First-principles data

formula, symmetry, functional, atomic volume [Å³ per atom]
CrFe2B4, #71, r²SCAN, 7.9
Ti2FeRu3Rh2B2, #10, r²SCAN, 12.4